Calculated properties

Q: What does r2SCAN with semicore states give for an O atom (bonded to 1 In, 1 Ga and 1 Zn at 1.81 to 2.22 Å) in amorphous mixed oxide of indium, gallium and zinc in the atomic proportions 3:1:2 (quenched structure 5, no defects) (remark: such values missed their lab check; a learned potential made the glass; the sign means little, as η is near 1)?
A: The ¹⁷O C_Q is -3.52 MHz.